First-principles data

A Zr dopant on a Ta site (ZrTa) (site 5 of 5) in Ta5C2N3 [Cm] (1 of 15 replaced) was studied in DFT (r2SCAN), where its lattice constant a equals 7.732 Å, its lattice constant b equals 2.993 Å, its lattice constant c equals 10.06 Å, its mean distance from the doped site to its 6 nearest neighbours equals 2.306 Å and its change in volume per atom equals 1.042 %. A Na dopant on a Ti site (NaTi) in L12 Pd3Ti [Pm-3m] (25% Na-doped) was studied in DFT (r2SCAN), where its lattice constant a equals 3.910 Å, its mean distance from the doped site to its 12 nearest neighbours equals 2.812 Å and its change in volume per atom equals 1.355 %. An O dopant on a N site (ON) (site 3 of 4) in Ti3Hf3C2N4 [P4mm] (1 of 16 replaced) was studied in DFT (r2SCAN), where its lattice constant a equals 3.128 Å, its lattice constant c equals 13.41 Å, its mean distance from the doped site to its 6 nearest neighbours equals 2.343 Å and its change in volume per atom equals 0.285 %. A Fe dopant on a vanadium site (Fe_V) in VHf2Te6 [P-1] (1 of 4 replaced) was studied in rVV10, where its lattice constant a equals 3.913 Å, its lattice constant b equals 8.316 Å, its lattice constant c equals 9.044 Å, its mean distance from the doped site to its 6 nearest neighbours equals 2.724 Å and its change in volume per atom equals -0.272 %.